{"compound": "Sc2SnS5", "space_group": "C2/m, #12", "method": "r²SCAN", "bulk modulus [GPa]": 47}
{"compound": "Y3GaN", "space_group": "Pm-3m", "method": "r²SCAN", "bulk modulus [GPa]": 95}
{"compound": "CsTaS3", "space_group": "P63/mmc", "method": "r²SCAN+rVV10", "bulk modulus [GPa]": 26}
{"compound": "CuInS2", "space_group": "Pmc21", "observed": "CuInS2 (chalcopyrite, I-42d): bulk modulus = 71.1 GPa", "method": "r²SCAN", "bulk modulus [GPa]": 73}